Computed values

compound & symmetry & system & functional & theoretical band gap [eV] & experiment \\
\hline
ScAl3O6 & P-3m1, #164 & - & TPSS & 4.20 & - \\
RuFe2Ni & P4/mmm & +2% uniaxial strain along [001] & GGA-PBEsol & 0.00 & - \\
ordered Hf0.5Zr0.5O2 & P21, #4 & - & PBE0@PBE & 6.42 & - \\
CoGa3 & P42/mnm, #136 & +1% strain applied along the [100] axis & PW91 & 0.00 & unstrained CoGa3 (tetragonal, P42/mnm): band gap 0 eV (a metal, no gap) \\
Na2LiTe3 & Cmcm, #63 & - & PBEsol+D3(BJ) & 0.00 & - \\
TiMoRe2 & Fm-3m & -2% biaxial strain in the (110) plane & GGA-PBE & 0.00 & - \\
Nb2CS & P63/mmc, #194 & fixed Zr2CS cell & LDA & 0.00 & unstrained Nb2CS (P63/mmc): band gap 0 eV (a metal, no gap) \\
NbWTi2O8 & Cm, #8 & - & LDA & 0.00 & - \\